DFT results

According to HSE06, Au4 O4 Sn1 in P42/n, No. 86 has a calculated least direct gap of 1.13 eV.